{"compound": "amorphous HfO2 with 6.7 OH per nm²", "system": "reaction O-[C4H12NSi]* + Hf(OiPr)4 → O-Hf(OiPr)3* + [C4H12NSi]OiPr (Hf(OiPr)4 = tetraisopropoxohafnium) at a full inhibitor layer of bis(dimethylamino)dimethylsilane (bound by SiMe2(NMe2)2 + H* → SiC4H12N* + C2H7N; 1.7 per nm²), less one molecule per cell,, 1.19 nm² cell, gas at 10 Pa", "method": "transition-state theory on ωB97M-V//r2SCAN+rVV10", "remark": "not checked against measurements; crowded by its periodic images; one patch of a glass that a learned potential made; with estimated vibrations", "log10 of the net rate per site in s⁻¹ at 150 °C, ignoring competing reactions": -5.0, "log10 of the net rate per site in s⁻¹ at 250 °C, ignoring competing reactions": -3.3, "log10 of the net rate per site in s⁻¹ at 350 °C, ignoring competing reactions": -3.8}
{"compound": "amorphous SiO2 with 4.1 OH per nm²", "system": "reaction O-H* + SiH2I2 → O-SiH2I* + HI at a full inhibitor layer of (dimethylamino)trimethylsilane (bound by SiMe3(NMe2) + H* → SiC3H9* + C2H7N; 2.8 per nm²), 1.45 nm² cell, gas at 10 Pa", "method": "transition-state theory on HSE06-D3(BJ)//r2SCAN+rVV10", "remark": "not checked against measurements; one patch of a glass that a learned potential made; the slab has a lower form; with estimated vibrations", "log10 of the net rate per site in s⁻¹ at 250 °C, ignoring competing reactions": -10.9, "log10 of the net rate per site in s⁻¹ at 400 °C, ignoring competing reactions": -8.7, "log10 of the net rate per site in s⁻¹ at 550 °C, ignoring competing reactions": -7.3}
{"compound": "bare W(110)", "system": "reaction [C4H9O3P]H* + MoF6 → [C4H9O3P]MoF5* + HF at a full inhibitor layer of butylphosphonic acid (bound by BuPO3H2 → PC4H10O3* + ½ H2; 5.4 per nm²), less one molecule per cell,, 1.48 nm² cell, gas at 10 Pa", "method": "transition-state theory on rev-vdW-DF2//r2SCAN+rVV10", "remark": "not checked against measurements; a higher saddle may lie on the way; an unconfirmed saddle; the reference layer relaxed to a lower form; with estimated vibrations", "log10 of the net rate per site in s⁻¹ at 250 °C, ignoring competing reactions": 3.9, "log10 of the net rate per site in s⁻¹ at 400 °C, ignoring competing reactions": 4.1, "log10 of the net rate per site in s⁻¹ at 550 °C, ignoring competing reactions": 4.1}
{"compound": "clean Ru(0001) surface", "system": "reaction Ru(tmm)(CO)3 → Ru(tmm)(CO)2* + CO* (Ru(tmm)(CO)3 = tricarbonyl(trimethylenemethane)ruthenium) at a full inhibitor layer of octylphosphonic acid (bound by OctPO3H2 → PC8H18O3* + ½ H2; 5.7 per nm²), 1.57 nm² surface unit cell, gas-phase pressure of 10 Pa", "method": "transition-state theory on rev-vdW-DF2//r2SCAN+rVV10", "remark": "not checked against measurements; a surface atom is drawn up, over an unknown barrier; an inhibitor lifts off the surface, over an unknown barrier; from a constrained structure, not a true saddle; includes a rearrangement of the surface; other bonds change too; the final products' energy is unknown; the top may be a constrained point on the way into the layer; with estimated vibrations", "log10 of the net rate per site in s⁻¹ at 150 °C, ignoring competing reactions": -90.0, "log10 of the net rate per site in s⁻¹ at 250 °C, ignoring competing reactions": -73.0, "log10 of the net rate per site in s⁻¹ at 350 °C, ignoring competing reactions": -61.5}